* orthorhombic Cr₂O₃ (chromium(III) oxide) [#60]: HSE06, on the structure from r²SCAN+U, of the electrons alone, at long wavelengths HSE06 refractive index 2.338, Δn (HSE06) 0.063; vs measured: Cr2O3 (R-3c): refractive index = 2.551 (visible)
* trirutile VTa₂O₆: HSE06, on the structure from r²SCAN+U, of the electrons alone, at long wavelengths HSE06 refractive index 2.356, Δn (HSE06) 0.227
* cubic PbZrO3 [Pm-3m]: HSE06, on the structure from r²SCANh, of the electrons alone, at long wavelengths HSE06 refractive index 2.392, Δn (HSE06) 0.000; vs measured: PbZrO3 (Pbam): refractive index = 2.2 (at 589 nm, greatest principal value)
* tetragonal FeAl₂O₄ (iron(II) aluminate) [#141]: HSE06, on the structure from r²SCAN+U, of the electrons alone, at long wavelengths HSE06 refractive index 1.825, Δn (HSE06) 0.045; vs measured: FeAl2O4 (hercynite, Fd-3m): refractive index = 1.835 (at 589 nm)
* YTa2O5N [Pna21]: HSE06, on the structure from HSEsol, of the electrons alone, at long wavelengths HSE06 refractive index 2.233, Δn (HSE06) 0.073
* monoclinic GdFe₃O₆ (gadolinium iron oxide) [#14]: HSE06, on the structure from r²SCAN, of the electrons alone, at long wavelengths HSE06 refractive index 2.293, Δn (HSE06) 0.057
* MnTi2O5 [Cmcm]: HSE06, on the structure from r²SCAN+U, of the electrons alone, at long wavelengths HSE06 refractive index 2.193, Δn (HSE06) 0.114
* triclinic Sr₂B₆O₁₁ [#2]: HSE06, on the structure from r²SCAN+rVV10, of the electrons alone, at long wavelengths HSE06 refractive index 1.548, Δn (HSE06) 0.160
* triclinic Hf₄Rb₄Ge₃O₁₆ [#1]: HSE06, on the structure from r²SCANh, of the electrons alone, at long wavelengths HSE06 refractive index 1.562, Δn (HSE06) 0.009
* monoclinic Zn₃Ti₄Mo₃O₂₀ (zinc titanium molybdenum oxide) [#13]: HSE06, on the structure from r²SCANh, of the electrons alone, at long wavelengths HSE06 refractive index 2.301, Δn (HSE06) 0.189
* CuCrSe2 [R3m]: HSE06, on the structure from r²SCAN+rVV10, of the electrons alone, at long wavelengths HSE06 refractive index 3.282, Δn (HSE06) 0.156
* trigonal Ag₂SnCl₆ (silver tin chloride) [#162]: HSE06, on the structure from r²SCAN+rVV10, of the electrons alone, at long wavelengths HSE06 refractive index 2.041, Δn (HSE06) 0.042
* HgTi2O5 [P-1]: HSE06, on the structure from r²SCANh, of the electrons alone, at long wavelengths HSE06 refractive index 2.197, Δn (HSE06) 0.303
* cubic gallium(III) arsenide: HSE06, on the structure from HSEsol, of the electrons alone, at long wavelengths HSE06 refractive index 3.256, Δn (HSE06) 0.000; vs measured: refractive index = 3.43 (single crystal)
* La2Ti4O11 [P21]: HSE06, on the structure from HSEsol, of the electrons alone, at long wavelengths HSE06 refractive index 2.346, Δn (HSE06) 0.118
* monoclinic LuZnF₅ (lutetium zinc fluoride) [#15]: HSE06, on the structure from PBE0, of the electrons alone, at long wavelengths HSE06 refractive index 1.462, Δn (HSE06) 0.013